Simulation summary

With HSE06-D3//r²SCAN+rVV10, we obtain for adsorbed Cl2 on fluorinated bixbyite-phase Y2O3(111) with a bridging F density of 3.1 nm⁻² (coverage 0.52 per nm², reacted: split into Cl (on Y) and Cl (on O), 1 Cl-Cl bond opened) (remark: not checked against measurements; other products may be lower) an energy of reactive adsorption from the gas phase, negative for exothermic adsorption of -2.24 eV. Calculations on gas-phase silyl group transfer between RuF5 and SiH2Cl2 producing Ru(SiHCl2)F4 and HF with PW6B95-D3(BJ)//ωB97X-D3(BJ) (remark: not checked against measurements; a species has a lower, rearranged form) yield a reaction enthalpy ΔHr (298 K) of -168.5 kJ mol⁻¹. Calculations on substitutional Li (Li_Ge) in diamond-cubic Ge with HSE06 yield a nearest-neighbour Li–Ge distance, charge state -1 of 2.32 Å, an off-center displacement of Li (charge state -1) of 0.32 Å, a nearest-neighbour Li–Ge distance, charge state -2 of 2.32 Å, an off-center displacement of Li (charge state -2) of 0.34 Å, a nearest-neighbour Li–Ge distance, charge state -3 of 2.26 Å and an off-center displacement of Li (charge state -3) of 0.32 Å. Calculations on the F-Zr pair (F_O–Zr_Al) in α-Al2O3 (charge +1, spin 1/2, about C1 symmetry, nucleus: Zr with 5 O at 1.99 to 2.16 Å and 1 F at 2.12 Å, part of the defect and with the most spin) with PBEsol on HSE06 geometries (remark: not checked against measurements) yield an e²qQ/h (⁹¹Zr) of -42.6 MHz. With r²SCAN-D4/SMD//B3LYP-D4 with no outer waters and a literature proton hydration energy, we obtain for the formation of the [Ge(C2H3O2)2(OH)3]⁻ anion by H⁺ release from aqueous [Ge(C2H3O2)(C2H4O2)(OH)3] (ligand, in any protonation state: acetate) (remark: the same calculation in ωB97M-V/SMD missed its lab check; the method's mean absolute error on like measurements is 4.0 log units) a −log₁₀ Ka (T = 25 °C) of 1.9. Calculations on the gas-phase ion-pair formation e⁻ + ScH(NEtMe)2 → Sc(NEtMe)2⁺ (rearranged) + H⁻ + e⁻ with r²SCAN-D4//ωB97X-D3(BJ) (remark: not checked against measurements) yield a thermodynamic energy threshold E_thr at 0 K of 7.17 eV. Calculations on Si-O bond breaking by acid hydrolysis (H3O⁺, aqueous) in the Si(OSiH3)2(CH3)-OSiH3 cluster model of a low-dielectric-constant organosilicate (with 3 extra explicit water molecules and 1 M etchant, via an associative route other than the lowest route identified) with ωB97M-V/SMD//B3LYP-D4 (remark: this method missed its lab check; probably too high, as the hydronium must stay beside the bond) yield an effective activation Gibbs energy at 25 °C (maximum rise above the lowest preceding minimum, reactants included) of 99.2 kJ mol⁻¹. With HSE06 on r²SCAN geometries, we obtain for a Zn atom (bonded to 4 O; 3.67 Å from the defect) at interstitial H (charge -1; as H on metal; nearest metals Zn at 1.6 Å, Ga at 2.2 Å, Ga at 2.6 Å, Ga at 3.0 Å and Zn at 3.1 Å) in amorphous In-Ga-Zn-O (In:Ga:Zn = 1:1:4) (remark: such values missed their lab check; a learned potential made the glass; usually not the lowest form at this charge; includes a lasting rearrangement of the glass) a QCC C_Q for Zn-67 of 18.0 MHz. With r²SCAN+rVV10, we obtain for an MFM capacitor at V = 0 (film: Pca21 HfO2 (001), both electrodes: Mo (110)) (8 cation planes thick, bcc Mo strained to fit the film, abrupt single-domain model, polarization counted from cubic fluorite, with 1/2 O added and 1/2 H added for each outermost cation at its top interface, polarized away from the top interface) (remark: not checked against measurements) a through-thickness electric field in the film (positive along P, negative against it) of 2.3 MV/cm. With RPBE//rev-vdW-DF2, we obtain for the reaction Si3H8* → SiH3SiHSiH3* + H* on Co/Si-terminated CoSi(100) precovered with 1.3 iPr-amd per nm² (1.56 nm² cell, iPr-amd: N,N'-diisopropylacetamidinate) (remark: not checked against measurements; an adsorbate has partly split; an adsorbed state may be short-lived; it may split as it lands) a reaction energy E_rxn, non-interacting separate adsorbates of 0.21 eV. Calculations on substitutional F on the O site in amorphous In-Zn-O (In:Zn = 1:1) (first shell of the O site before the defect is introduced: Zn at 1.95 Å, In at 2.05 and 2.11 Å) with r2SCAN (remark: a learned potential made the glass; not checked against measurements; one site in one model; includes a lasting rearrangement of the glass) yield a Fermi level, counted upwards from the conduction band minimum, at which the ion takes two electrons and parts into a neutral O vacancy and a distant ion (charge +1) of 0.94 eV. Calculations on the reaction Ir(hfac)(CO)2* → Ir(CF3C(O)CC(CF3)O)(CO)2* + H* on Ir(111) precovered with 5.6 CO per nm² (1.61 nm² cell, hfac: hexafluoroacetylacetonate) with harmonic transition-state theory on RPBE//rev-vdW-DF2 (remark: may be too fast, as any rise to the separated fragments isn't counted) yield a log10 of the reactive sticking probability at 300 °C, assuming no blocking by the layer of -32.7.